{"formula": "BaNi₂Sn₂", "sg": "C2/m", "xc": "DFT-r2SCAN", "electrons per atom (filled shells, Ba 5p)": 6.0, "band centre from the Fermi level (filled shells, Ba 5p) [eV]": -13.62, "electrons per atom (filled shells, Ni 3d)": 9.0, "band centre from the Fermi level (filled shells, Ni 3d) [eV]": -1.65, "electrons per atom (filled shells, Sn 5s)": 1.6, "band centre from the Fermi level (filled shells, Sn 5s) [eV]": -7.45}
{"formula": "YNi2Ge2", "sg": "I4/mmm", "xc": "DFT-r2SCAN", "field gradient Vzz (Y) [×10²¹ V/m²]": -1.16, "field gradient's asymmetry (Y)": 0.00, "field gradient Vzz (Ni) [×10²¹ V/m²]": 0.60, "field gradient's asymmetry (Ni)": 0.00, "quadrupole coupling size (Ni) [MHz]": 2.36, "highest NQR line (Ni) [MHz]": 1.18}